Simulation summary

The 84 O atoms in indium zinc oxide (amorphous, 1 In per 2 Zn) (defect-free, quenched sample 6) was studied in HSE06 on r²SCAN geometries (remark: such values missed their lab check; a learned potential made the glass), where its average magnitude of the ¹⁷O quadrupole coupling constant C_Q over all O atoms equals 2.80 MHz, its mean absolute ¹⁷O C_Q of the 10 OM3 sites (M = metal) equals 4.37 MHz and its mean absolute ¹⁷O C_Q of the 73 OM4 sites (M = metal) equals 2.60 MHz.

S on the O site paired with Si on the Hf site in monoclinic hafnium oxide [P2₁/c, No. 14] (charge 0, on the O site with 4 Hf at 2.14 to 2.25 Å, atom: S with 1 Si at 2.20 Å, 3 Hf at 2.50 to 2.61 Å and 4 O at 2.66 to 2.84 Å, part of the defect) was studied in r²SCAN ΔSCF (remark: such values missed their lab check, which had only other elements), where its ΔEB(S 2p) relative to S_O (q = 0) equals 0.65 eV, its initial-state S 2p binding-energy shift with respect to the S_O defect with charge 0 equals 0.61 eV and its core-hole screening contribution to the S 2p binding-energy shift with respect to substitutional S_O with charge 0 equals 0.04 eV.

an O vacancy with added H near the interface of amorphous Al2O3 on amorphous SiO2 (0.5 Å into the amorphous SiO2 from interface 1) was studied in HISS (remark: one site in one model; includes a wider rearrangement of the stack; the passivant doesn't stay bonded at the defect; an unsure charge correction; its depth differs with its charge; not checked against measurements), where its binding energy with respect to atomic H (positive = exothermic binding) at EF = EV of amorphous Al₂O₃ equals 5.77 eV.

Within HSE06-D3(BJ)//r²SCAN+rVV10, the reaction NH2N(CH3)2(g) → NH2* + N(CH3)2* (dissociative adsorption; NH2 goes to the In rest atom and N(CH3)2 to the In adatom) at an adatom and the nearest rest atom (bare In and bare In) on In-adatom-stabilized clean InN(0001)-(2×2) surface (1.30 nm² cell) (remark: not checked against measurements; its electronic state is in doubt; the surface has already gained unpaired spins) is found to have an E_ads before reaction (negative = bound) of -1.62 eV.

Within binary-encounter-Bethe (BEB) theory on G0W0 levels//ωB97X-D3(BJ), gaseous LaO (name: lanthanum monoxide) (remark: not checked against measurements) is found to have a peak value of the total electron ionisation cross-section Q_ion of 9.07 Å² and a peak position of the electron-impact ionization cross section of 58 eV.

A Zn atom (bonded to 4 O; 3.41 Å from the defect) at interstitial H (charge -1; as H on metal; nearest metals In at 1.8 Å, In at 1.9 Å, Zn at 2.9 Å, Zn at 3.0 Å and Zn at 3.2 Å) in indium zinc oxide (amorphous, 1 In per 1 Zn) was studied in LAK on r²SCAN geometries (remark: such values missed their lab check; a learned potential made the glass; usually not the lowest form at this charge), where its C_Q (e²qQ/h) of ⁶⁷Zn equals 24.1 MHz.

initially bare 4H-SiC(11-20), after adsorbing 1.9 Cl per nm² (1.07 nm² cell) was studied in rev-vdW-DF2//r²SCAN+rVV10 (remark: r2SCAN+rVV10 missed its lab check on level shifts), where its ΔV_vac relative to the unmodified surface, referenced to the bulk-like potential in the slab interior equals 0.29 eV.

Cl_O in amorphous In-Ga oxide (In:Ga = 1:1) (at an O site originally bonded to Ga at 1.85 Å, Ga at 1.88 Å, Ga at 2.04 Å) was studied in HSE06 (remark: a learned potential made the glass; not checked against measurements; one site in one model), where its Fermi level, counted upwards from the conduction band minimum, at which the ion takes two electrons and parts into a neutral O vacancy and a distant ion (charge +1) equals 0.61 eV.

a freestanding (110)-oriented tetragonal Hf₀.₅Zr₀.₅O₂ (P42/nmc) thin film with a thickness of 6 cation layers (indexed on a 3.6 × 3.6 × 5.2 Å cell, Hf and Zr in alternate planes, with 2 NH3 taken up on each face per 26 Å² cell) was studied in LDA on r²SCAN+rVV10 geometries (remark: not checked against measurements; the bare film is only metastable; it may have no barrier to the lower form; only metastable), where its binding energy per adsorbed NH₃ relative to the pristine film (negative for favorable binding) equals -1.387 eV.

A Ga atom (bonded to 3 N, and to O of the surface) of intact adsorbed Ga(NMe2)3 on hydroxylated α-Al2O3(0001), with 15.3 bridging OH per nm² (coverage 0.73 per nm²) was studied in PBEsol ΔSCF on r²SCAN+rVV10 geometries (remark: its lab check passed, but had no case like this; its calibration, in a metal, may not carry over), where its Ga 2p3/2 BE (vs. E_vac of the adsorbate-free surface, one-point calibration to experiment) equals 1121.41 eV.

Within HSE06 ΔSCF on r²SCAN geometries, an O atom (neighbours Ga at 1.85 Å (which has 4 O), Zn at 1.91 Å (4 O), In at 2.16 Å (5 O); 1.68 Å from the defect) at an O vacancy (charge +2; the missing O was bonded to 1 In, 1 Ga and 2 Zn; nearest metals Zn at 1.9 Å, Ga at 2.0 Å, Zn at 2.4 Å, In at 2.5 Å and Ga at 3.2 Å) in InGaZnO₄ in the amorphous phase (remark: not checked against measurements; a learned potential made the glass; without the cell's charged background, about 0.2 eV higher per unit of positive charge) is found to have a ΔEB(O 1s) with respect to the pristine-film O average of 0.21 eV.

Within GGA-PBEsol, Cr located at the Σ5 (001) twist grain boundary of bcc Mo (one solute atom per 0.99 nm²) (remark: the same calculation in r2SCAN missed its lab check) is found to have an E_seg at the most favorable segregation site, relative to a substitutional site in bulk Mo (negative if bound) of -0.40 eV.

the Si dangling bond backed by Si_2O, with added OH, in the interface region of Al₂O₃ on a Si(001) substrate (0.6 Å into the Si from interface 1, the upper (001) face of Si against Al2O3) was studied in HISS (remark: one site in one model; the site was built around H, so may be tight; a lower structure may be missing; not checked against measurements), where its energy of the passivation reaction with O₂ and H₂ molecules as atom reservoirs, Fermi level at the mid-gap of Si, exothermic < 0 equals -4.82 eV and its energy of the passivation reaction consuming H₂O and liberating 1/2 H₂, for a Fermi level in the middle of the Si gap (negative values exothermic) equals -2.06 eV.

the reaction Ru(C2H5)Cp(CO)2* → Ru(C2H5)Cp(CO)* + CO* on Ru(0001) precovered with 3.1 C2H5 per nm² (1.59 nm² cell) was studied in r²SCAN+rVV10//rev-vdW-DF2 (remark: the same calculation in rev-vdW-DF2 missed its lab check on clean surfaces' barriers; the barrier may be too high, as the path starts above the reactants' lowest state; any barrier to entering the layer is left out), where its Ea,app (from the gas-phase reactant) equals -2.62 eV.

Within ωB97X-D3(BJ), the gas-phase protolysis SiH(CH3)3 + CH3SH → SiH(CH3)2(SCH3) + CH4 is found to have an interatomic distance R(Si-S) of the newly created bond in the first product of 2.13 Å, a Mayer bond order of the new Si-S bond in the first product of 1.11, a q_Hirshfeld(Si) in product 1 of 0.33 e, an interatomic distance R(H-C) of the newly created bond in the second product of 1.10 Å and a BO_Mayer(H–C) of the new bond in product 2 of 1.00.

Within r²SCAN, boron phosphide (BP) [F-43m, No. 216] (in tension along [111], other stresses relaxed) is found to have a small-strain Young's modulus of 428 GPa.

An In atom (bonded to 6 O; 2.43 Å from the defect) at an O vacancy holding two H (charge +2; as one H on metal and a hydroxyl; the missing O was bonded to 3 In; nearest metals In at 2.0 Å, In at 2.3 Å, In at 2.7 Å, Zn at 2.8 Å and In at 3.5 Å) in indium zinc oxide (amorphous, 5 In per 1 Zn) was studied in HSE06 on r²SCAN geometries (remark: such values missed their lab check, which had only other elements; a learned potential made the glass), where its ¹¹⁵In NMR quadrupolar coupling parameter C_Q equals 144 MHz.

a single Pd adatom on monolayer WSe2 was studied in r²SCAN+rVV10, where its nearest-neighbor Se distance at the lowest-energy site equals 2.42 Å, its had at the global-minimum site (zero at the clean surface's outermost atom) equals 1.35 Å, its net Bader charge at the lowest-energy adsorption site equals 0.05 e and its abs(ms) of the adatom from Hirshfeld partitioning, lowest-energy adsorption site equals 0.00 Bohr magnetons.

anatase TiO2 with 4 V for Ti and 1 Ti vacancy in 12 formula units (lowest arrangement found, stress-free, space group P1, the ideal anatase cell's axes a ≤ b, single domain at 0 K and fixed strain) was studied in LDA (remark: the same calculation in r2SCAN+rVV10 missed its lab check; the cell is polar, so this may be a frozen ferroelectric's response), where its mean zero-frequency dielectric permittivity ε(0) equals 42.6, its total (electronic + ionic) dielectric constant along a equals 59.6, its static permittivity in the b direction equals 42.7 and its static permittivity εc equals 25.4.

In on Ga's site next to a vacancy of Ga in wurtzite GaN [P63mc] (net spin 2 μB at charge -1 and 1 μB at charge -2, in a metastable form at charge -2) was studied in HSE06 + one-dimensional multiphonon theory (remark: the carrier changes its orbital on the way; from an extrapolated curve; other routes probably dominate; such values missed their lab check badly, and real capture can be far faster), where its σp (direct multiphonon, 150 K, q = -2) equals 6.7e-22 cm², its σp (direct multiphonon, 450 K, q = -2) equals 7.6e-21 cm², its direct multiphonon hole capture coefficient at 300 K for the defect in charge state -2 equals 1.6e-14 cm³/s and its Ea of the hole-capture cross-section σp(T) around 300 K (initial charge state q = -2) equals 0.07 eV.

an O vacancy with added N near the interface of amorphous ZrO2 on amorphous Al2O3 (0.1 Å into the amorphous Al2O3 from interface 1) was studied in HISS (remark: one site in one model; a metastable level in HSE06; the same calculation in HSE06 missed its lab check), where its Fermi level above the amorphous ZrO₂ VBM at which charge states +3 and +2 have equal formation energy equals 1.30 eV, its Fermi level above the amorphous ZrO₂ VBM at which charge states +2 and +1 have equal formation energy equals 2.53 eV and its Fermi level above the amorphous ZrO₂ VBM at which charge states +1 and 0 have equal formation energy equals 2.18 eV.

An O atom (bonded to 2 Zr at 2.13 to 2.31 Å and 2 Hf at 2.17 to 2.30 Å; 3.5 Å from the defect's centre; 4.1 Å into the orthorhombic Hf0.5Zr0.5O2 from the electrode's outer plane that the polarization points away from) at interstitial H (1.5 Å into the orthorhombic Hf0.5Zr0.5O2 from the electrode's outer plane that the polarization points away from) in a stack of orthorhombic Hf0.5Zr0.5O2 between W(001) electrodes was studied in r²SCAN ΔSCF (remark: atoms' shifts narrowly missed their lab check; one small model of the interface), where its O 1s core-level shift relative to the same atom in the defect-free structure equals 0.02 eV.

S hopping between interstitial positions in titanium (Ti) [P6₃/mmc, No. 194] (in the slowest direction, along [001]) was studied in RPBE + harmonic transition-state theory on rescaled r²SCAN geometries and vibrations (remark: not checked against measurements), where its log₁₀[D(100 °C)/(m² s⁻¹)] equals -25.8, its log₁₀[D(400 °C)/(m² s⁻¹)] equals -16.8, its log₁₀[D(800 °C)/(m² s⁻¹)] equals -12.7, its diffusion Ea (local Arrhenius slope, 400 °C) equals 1.49 eV and its base-10 logarithm of the Arrhenius prefactor for diffusion in m²/s at 400 °C equals -5.7.

Within HSE06, N on B's site next to a vacancy of B in h-BN [P63/mmc] (at the measured lattice, charge +1, spin 1, about C2v symmetry, nucleus: B with 3 N at 1.47 to 1.48 Å, 2.46 Å from the atom with the most spin) (remark: in a test radical the isotropic part was over 25% off the all-electron value) is found to have an isotropic ¹¹B hyperfine coupling constant of -0.86 MHz and an A_dip(¹¹B) (A∥ = A_iso + 2A_dip) of 1.50 MHz.

a single Pd adatom at an A step (with a square microfacet) of Cu(111) was studied in GGA-PBEsol, where its energy change on moving from the terrace to the foot of the step equals -0.887 eV.

Sn on the Ge site paired with F at an interstitial site in zinc-blende SiGe (an ordered alloy, charge +1, C1 but nearly Cs symmetry, local vibrational mode: the 2nd highest of 5 found about its light atoms, mostly of atoms other than the defect's F) was studied in r²SCAN (remark: the defect has a further local mode, which wasn't calculated), where its harmonic wavenumber ν̃ equals 430 1/cm, its harmonic vibrational frequency (64-site supercell, single k-point) equals 430 1/cm and its harmonic wavenumber for ²⁸Si → ³⁰Si substitution at a site 1.68 Å from the F atom of the defect equals 425 1/cm.

Within GGA-PBEsol, YCoGe₂ [Cmcm, No. 63] (remark: not checked against measurements) is found to have an electron-phonon mass enhancement parameter λ of 0.396, a λtr along the a axis of 0.376, a λtr along the b axis of 0.402, a λtr along the c axis of 0.387 and an ω_log of 14.4 meV.

Within HSE06, an In-vacancy defect near the interface of pseudomorphically strained In₀.₅Ga₀.₅As on InP(001) (8.1 Å into the In0.5Ga0.5As from interface 1, at a site bonded to 4 As) (remark: one site in one model) is found to have a net magnetic moment (spin only) in charge state -3 of 0.00 Bohr magnetons and a closest As–As distance across the vacancy at charge -3 of 3.49 Å.

Within r²SCAN molecular dynamics, one impact of a neutral 35 eV Ar atom on reconstructed F-terminated a-SiO₂ surface (incident along the normal, aimed at a point 0.1 Å from the highest atom, which is F, on a line that passes 0.10 Å from F 0.8 Å above the top and 1.02 Å from Si 0.4 Å below the top, slab at 0 K) (remark: the total energy wasn't well conserved; one trajectory, not a mean; a learned potential made the glass) is found to have a largest recoil energy imparted to any one oxygen atom of the target of 2.94 eV, a largest recoil energy imparted to any one silicon atom of the target of 5.76 eV and a largest recoil energy imparted to any one fluorine atom of the target of 18.26 eV.

Be on C's site next to O on C's site in C [Fd-3m] (in its lowest form at each charge) was studied in r²SCAN, where its algebraically smallest eigenvalue of Pij, the elastic dipole tensor, in the 0 charge state (positive if the crystal expands) equals 7.1 eV, its median of the three elastic dipole tensor eigenvalues for the defect with charge 0 (positive when the crystal tends to expand) equals 14.6 eV and its maximum eigenvalue of the elastic dipole tensor Pij for q = 0 (positive = expansive) equals 14.6 eV.

wurtzite ZnO doped with La (8.33% of cation sites), charge-compensated by cation vacancies (4.17% of cation sites) (stress-free, one quasi-random Zn42La4O48 cell, lowest unconstrained path found for polarization reversal in 48 formula units) was studied in r²SCAN (remark: not checked against measurements), where its energy barrier to polarisation reversal, ΔEb equals 55.2 meV per formula unit.

Within LC-ωPBE-D3(BJ)/SMD//B3LYP-D4, the attack of aqueous OH⁻ that breaks the Si–Si bond of the Si cluster model SiH₃-SiH₃ (2 further explicit waters, etchant at 1 mol/L, associative path) (remark: this method missed its lab check; in ωB97M-V/SMD it lies below a neighboring minimum, so is no barrier from that side) is found to have a free energy of the Si–Si cleavage transition state TS2 at 25 °C relative to the reactants at infinite separation of 38.4 kJ/mol.